Crystal  Space group  Case  Method  Remark  Result
SrMg2PtGa  I4mm  -  SOGGA11  -  density of states within about 0.2 eV of the Fermi energy 0.584 states/eV per atom
Ir2MnGa  P4/mmm  -  r2SCAN+SOC  -  density of states within about 0.2 eV of the Fermi energy 0.547 states/eV per atom; maximum site-projected spin moment 3.846 Bohr magnetons; largest magnitude of the atomic orbital moment μL 0.044 Bohr magnetons
Ni2TaAl3  Cmmm  constrained to the Ti2TaAl3 lattice  HISS  -  density of states within about 0.2 eV of the Fermi energy 0.396 states/eV per atom
VGeW  I4mm  -  r²SCAN  -  density of states within about 0.2 eV of the Fermi energy 0.923 states/eV per atom; average vF 3.662 10⁵ m/s
B19 VPt  -  -  r2SCAN+SOC  -  density of states within about 0.2 eV of the Fermi energy 0.959 states/eV per atom; average vF 3.125 10⁵ m/s
VGe2  I4/mmm  -  GGA-PBEsol  -  density of states within about 0.2 eV of the Fermi energy 0.426 states/eV per atom; average vF 4.835 10⁵ m/s
CaAg2In  Fm-3m  -  HSE  -  density of states within about 0.2 eV of the Fermi energy 0.373 states/eV per atom; average vF 9.465 10⁵ m/s
ScSb (scandium antimonide)  P6_3/mmc  at 2 GPa  GGA-PBEsol  -  density of states within about 0.2 eV of the Fermi energy 0.244 states/eV per atom; average vF 5.172 10⁵ m/s; Drude plasma energy ħω_p averaged over directions 2.839 eV; ωp (basal plane) 3.056 eV; free-carrier plasma energy in the c direction 2.345 eV; directionally averaged resistivity–mean free path product 36.98 10⁻¹⁶ Ω m²
CoPdNi4  P3m1  -  r2SCAN+rVV10  -  density of states within about 0.2 eV of the Fermi energy 1.134 states/eV per atom; near-EF spin polarization -72.82 %; maximum site-projected spin moment 2.021 Bohr magnetons
Pd2NiSn  P4/mmm  -  r²SCAN  -  density of states within about 0.2 eV of the Fermi energy 0.427 states/eV per atom; average vF 1.893 10⁵ m/s
Cu2In  Cmcm  -  LDA  -  density of states within about 0.2 eV of the Fermi energy 0.279 states/eV per atom
HgHf2Ti  P4/mmm  constrained to the MgHf2Ti lattice  GGA-PBEsol  doubtful  density of states within about 0.2 eV of the Fermi energy 0.812 states/eV per atom
Ga2Al2N3P  P3m1  +1.6% axial strain in the [1-100] direction  AM05  -  density of states within about 0.2 eV of the Fermi energy 0.064 states/eV per atom
Y2IrSi  Amm2  +2% axial strain in the [001] direction  mBEEF  -  density of states within about 0.2 eV of the Fermi energy 0.637 states/eV per atom; average vF 3.258 10⁵ m/s
LuSi  Cmcm  -  SCAN  -  density of states within about 0.2 eV of the Fermi energy 0.422 states/eV per atom; average vF 5.327 10⁵ m/s
AuPt2  P-3m1  constrained to the IrPt2 lattice  GGA-PBEsol  -  density of states within about 0.2 eV of the Fermi energy 1.165 states/eV per atom; average vF 4.238 10⁵ m/s
Ta2Cu  I4/mmm  -  GGA-PBEsol  -  density of states within about 0.2 eV of the Fermi energy 0.716 states/eV per atom; average vF 4.944 10⁵ m/s
TiMo2Ru  Immm  on the lattice of TiV2Ru  r²SCAN  -  density of states within about 0.2 eV of the Fermi energy 0.573 states/eV per atom; average vF 6.340 10⁵ m/s; Drude plasma energy ħω_p averaged over directions 7.069 eV; directionally averaged resistivity–mean free path product 7.048 10⁻¹⁶ Ω m²
TiNbV2N4  P3m1  -  r²SCAN  -  density of states within about 0.2 eV of the Fermi energy 0.460 states/eV per atom
NiSn2  Pnnm  -  AM05  -  density of states within about 0.2 eV of the Fermi energy 0.422 states/eV per atom
CrRh2  Immm  -  LDA  not the ground state; doubtful  density of states within about 0.2 eV of the Fermi energy 1.282 states/eV per atom; average vF 3.281 10⁵ m/s
L12 tantalum trialuminide  -  -  r²SCAN  -  density of states within about 0.2 eV of the Fermi energy 0.500 states/eV per atom; average vF 6.062 10⁵ m/s; G_VRH 72.65 GPa; aggregate Young's modulus Y (VRH) 185.3 GPa; elastic tensor component C11 198.9 GPa; elastic tensor component C12 107.1 GPa
Cd2ScPd2  C2/m  -  HSE12  -  density of states within about 0.2 eV of the Fermi energy 0.321 states/eV per atom
BaZrAs2  P63/mmc  -  r²SCAN  -  density of states within about 0.2 eV of the Fermi energy 0.154 states/eV per atom